Calculated properties

## BaCo2Ga9 (No. 191), neutral Ga vacancy (V_Ga) (2-fold site), relative to the pure elements, supercell of 24 atoms
SG4 results
remark: doubtful: it includes the strain energy of another functional's geometry
ΔEf: 2.1 eV

## Ta4Ga2C, (100) slab, thickness ≈ 7 Å, indices referred to the ordered cell, Zr substituted for the outermost Ta
HSE06 results
density of states within about 0.2 eV of the Fermi energy: 0.444 states/eV per atom

## ScInAl2N4 (010) (No. 12), film thickness 6.1 Å
HISS results
E_vac − E_CBM: 3.0 eV

## hollandite-type MnO2 (110), film thickness 20.6 Å
PBEsol results
remark: not the ground state
magnetic moment: 1.0 μB/atom